At the hybrid DFT (HSE06) level, Ag16BiAl7B8O32 in I-4, no. 82 shows a mean atomic volume of 11.2 Å³ per atom.